DFT results

We ran HSE06 on an O vacancy (charge +1; the missing O was bonded to 1 In and 2 Ga; nearest metals Ga at 1.8 Å, Ga at 2.0 Å, In at 2.5 Å, In at 3.2 Å and Ga at 3.7 Å) in amorphous InGaZnO4 cooled from the melt at 3 K/ps (remark: not checked against measurements; a learned potential made the glass) and found that its E(q) − [E(q+1) + E(q−1)]/2 (positive means charge state q is never stable) is 1.59 eV.